r²SCAN run on triclinic BiB3S6 (space group P1) finished: electron mass (at 30° from the normal to the bc plane) = 0.40 m_e, electron mass (at 25° from [1−1−1]) = 1.4 m_e, electron mass (at 8° from [11−1]) = 3.4 m_e
r2SCAN+rVV10 run on orthorhombic C10H13Br2N (space group Fdd2) finished: electron mass (along b) = 4.0 m_e, electron mass (along c) = 4.2 m_e, electron mass (along a) = 10 m_e
r2SCAN+rVV10 run on triclinic (H3O)2MgZr2(SO4)6·2H2O (space group P1) finished: electron mass (along a) = 21 m_e
r²SCAN run on monoclinic Sr2MgWO6 (space group P2_1/c) finished: electron mass (along b) = 1.2 m_e, electron mass (along a) = 1.2 m_e, electron mass (normal to the ab plane) = 2.0 m_e
r2SCAN+rVV10 run on orthorhombic Ba2MnHfTe5 (space group Cmc2_1) finished: electron mass (along a) = 0.18 m_e, electron mass (along c) = 1.1 m_e, electron mass (along b) = 3.3 m_e
r²SCAN run on trigonal CsPdCr2O8 (space group P-3) finished: electron mass (in the ab plane) = 2.6 m_e
r²SCAN run on tetragonal ZnGaAlSe4 (space group I-4) finished: electron mass (in the ab plane) = 0.20 m_e, electron mass (along c) = 0.24 m_e
r2SCAN+rVV10 run on triclinic C15H8Br2N2 (space group P-1) finished: electron mass (at 13° from the normal to the bc plane) = 3.7 m_e, electron mass (at 2° from b) = 14 m_e
r2SCAN+U run on tetragonal Sr4Mn3O10 (space group I4/mmm) finished: electron mass (in the ab plane) = 0.28 m_e
r2SCAN+U run on CaNi2O4 (space group P-1) finished: electron mass (at 3° from [110]) = 0.68 m_e, electron mass (at 17° from [1−1−1]) = 2.4 m_e, electron mass (at 33° from [1−11]) = 26 m_e
r²SCAN run on TcO2 (space group P21/c) finished: electron mass (along c) = 1.6 m_e, electron mass (along b) = 2.0 m_e, electron mass (normal to the bc plane) = 8.2 m_e
r2SCAN+rVV10 run on Cs6SrBr8 (space group R-3) finished: electron mass (in the ab plane) = 0.42 m_e, electron mass (along c) = 0.41 m_e